Simulation summary

| compound | symmetry | method | result |
|---|---|---|---|
| ThCo2Si2 | I4/mmm | r2SCAN | energy of antiparallel relative to parallel spins with identical cell and atomic positions 9.5 meV per magnetic atom; change in E_AFM − EFM per 1% volume expansion -1.05 meV per magnetic atom; volume change on going from antiparallel to parallel spin order -0.27 %; FM/AFM ratio of local magnetic moment magnitudes 1.02 |
| V2SrO4 | C2/m, #12 | PBE | total magnetic moment per atom 0.00 Bohr magnetons per atom |
| half-Heusler NbRuSb | F-43m | optB86b-vdW | total magnetic moment per atom 0.00 Bohr magnetons per atom |
| Ac2Rb2SeS3 | R3m, #160 | r2SCAN+rVV10 | total magnetic moment per atom 0.00 Bohr magnetons per atom |
| cubic perovskite CaFeO3 | Pm-3m | r2SCAN | total magnetic moment per atom 0.76 Bohr magnetons per atom |
| Ni2MoWP4 | P-6m2, #187 | r2SCAN | cell volume per atom 13.4 Å3/atom |
| K2CuMnBr6 | P21/c | r2SCAN+U+rVV10 | ΔEf -1.28 eV per atom |
| BaH3BO4 | R3 | r2SCAN+rVV10 | ΔEf -2.03 eV per atom |
| CrAlO3 | P2_1/m, #11 | r2SCAN+U | ΔEf -2.84 eV per atom |
| Sn2Ga2SrK | P6_3/mmc, #194 | r2SCAN | mass per unit volume 4.56 g/cm^3; formation energy with respect to competing phases 8 meV per atom; cohesive energy per atom 2.94 eV per atom; density of states at the Fermi energy 0.17 per eV per atom |
| Ag3P11 | Cm, #8 | HSE06 | calculated band gap 1.44 eV |
| Ir3Os4Ta | P-6m2, #187 | r2SCAN | cell volume per atom 14.5 Å3/atom |